Simulation summary

r2SCAN+rVV10 predicts that triclinic CaMo2O5(SeO3)2 (space group P-1, No. 2) has an electron mass within layers of 5.5 m_e, an electron density of states mass of 8.2 m_e, an effective density of conduction states at 300 K of 5.9e+20 per cm³, a distance to the next conduction band of 0.08 eV, a hole mass of 3.1 m_e and a hole mass within layers of 3.3 m_e.
r2SCAN+rVV10 gives monoclinic Sn3S2Cl2 (space group C2/m, No. 12) an electron mass within layers of 0.29 m_e, an electron density of states mass of 0.29 m_e, an effective density of conduction states at 300 K of 4e+18 per cm³, a distance to the next conduction band of 1.18 eV, a hole mass of 0.41 m_e and a hole mass within layers of 0.31 m_e.
r2SCAN+U+rVV10 predicts that monoclinic ScCrCl6 (space group C2, No. 5) has an electron mass within layers of 9.5 m_e, an electron density of states mass of 7.4 m_e, an effective density of conduction states at 300 K of 5.1e+20 per cm³, a distance to the next conduction band of its spin of 0.04 eV, a distance to the conduction bottom of the other spin of 0.82 eV and a hole mass of 4.2 m_e.
r2SCAN+rVV10 predicts that monoclinic (NH4)2MgF4 (space group P21/c, No. 14) has an electron mass within layers of 0.54 m_e, an electron density of states mass of 0.55 m_e, an effective density of conduction states at 300 K of 1e+19 per cm³, a distance to the next conduction band of 2.72 eV, a hole mass of 3.8 m_e and a hole mass within layers of 2.5 m_e.
r2SCAN+rVV10 gives monoclinic Zn(IO3)(OH) (space group Cc, No. 9) an electron mass within layers of 1.3 m_e, an electron density of states mass of 2.0 m_e, an effective density of conduction states at 300 K of 6.9e+19 per cm³, a distance to the next conduction band of 0.34 eV, a hole mass of 2.1 m_e and a hole mass within layers of 1.9 m_e.
r2SCAN+rVV10 predicts that monoclinic KVOBr4 (space group C2, No. 5) has an electron mass within layers of 2.7 m_e, an electron density of states mass of 5.2 m_e, an effective density of conduction states at 300 K of 3e+20 per cm³, a distance to the next conduction band of 1.10 eV, a hole mass of 2.8 m_e and a hole mass within layers of 2.2 m_e.
r2SCAN+rVV10 predicts that AgGa(IO3)4 (space group P-1) has an electron mass within layers of 1.9 m_e, an electron density of states mass of 2.6 m_e, an effective density of conduction states at 300 K of 1.1e+20 per cm³, a distance to the next conduction band of 0.01 eV, a hole mass of 8.7 m_e and a hole mass within layers of 6.1 m_e.
r2SCAN+rVV10 predicts that PtTeBr2 (space group P-1) has an electron mass within layers of 0.41 m_e, an electron density of states mass of 0.63 m_e, an effective density of conduction states at 300 K of 1.3e+19 per cm³, a distance to the next conduction band of 0.22 eV, a hole mass of 1.1 m_e and a hole mass within layers of 1.2 m_e.
r2SCAN+rVV10 predicts that CuSeCl (space group Cmce) has an electron mass within layers of 0.39 m_e, an electron density of states mass of 2.6 m_e, an effective density of conduction states at 300 K of 1e+20 per cm³, a distance to the next conduction band of its spin of 0.00 eV, a hole mass of 0.49 m_e and a hole mass within layers of 0.34 m_e.
r2SCAN+rVV10 gives orthorhombic Y3ScO4Br4 (space group Amm2, No. 38) an electron mass within layers of 4.0 m_e, an electron density of states mass of 4.4 m_e, an effective density of conduction states at 300 K of 2.3e+20 per cm³, a distance to the next conduction band of 0.43 eV, a hole mass of 1.7 m_e and a hole mass within layers of 2.4 m_e.
r2SCAN+U+rVV10 gives orthorhombic Ti2IBr2Cl (space group Pmn21, No. 31) an electron mass within layers of 3.6 m_e, an electron density of states mass of 4.5 m_e, an effective density of conduction states at 300 K of 2.4e+20 per cm³, a distance to the next conduction band of its spin of 0.04 eV, a hole mass of 9.2 m_e and a hole mass within layers of 6.1 m_e.
r2SCAN+rVV10 gives orthorhombic TlNCl (space group Immm, No. 71) an electron mass within layers of 1.3 m_e, an electron density of states mass of 3.2 m_e, an effective density of conduction states at 300 K of 1.5e+20 per cm³, a distance to the next conduction band of 0.16 eV, a hole mass of 1.1 m_e and a hole mass within layers of 0.77 m_e.